First-principles data

RhGeTe (Pbca) / r2SCAN shifted to the HSE06 gap / theoretical offset of the absorption onset above the band gap 0.61 eV / threshold energy for direct absorption of 10 per micrometer 1.38 eV / absorption coefficient at 589 nm from direct transitions 44 per μm / ideal solar conversion efficiency of a 0.5 micron thick PV cell without phonon-assisted absorption 15.6 %
EuFe2Cl8 (P2/c) / r2SCAN+U+rVV10 shifted to the HSE06 gap / theoretical offset of the absorption onset above the band gap 0.00 eV / threshold energy for direct absorption of 10 per micrometer 1.22 eV / ideal solar conversion efficiency of a 0.5 micron thick PV cell without phonon-assisted absorption 24.9 %